Simulation summary

| crystal | case | functional | remark | free-surface segregation energy from a substitutional site in bulk Rh (negative if bound) (solute left where the cleavage finds it) [eV] |
|---|---|---|---|---|
| silver at the [1-10] tilt Σ11 (113) symmetric coincidence-site-lattice grain boundary in FCC Rh | one solute atom per 0.84 nm² | DFT (r2SCAN) | not checked against measurements | -1.38 |